{"compound": "the reaction CoH(PF3)2* → Co(PF3)2* + H* on Co/Si-terminated CoSi2(110)", "method": "rev-vdW-DF2", "Co-H distance in the transition state (breaking bond) [Å]": 2.39, "magnitude of the transition state's imaginary frequency (rigid slab) [cm-1]": 479, "net Bader charge on the adsorbate in the transition state [e]": -0.54, "zero-point correction to the forward barrier [eV]": -0.05}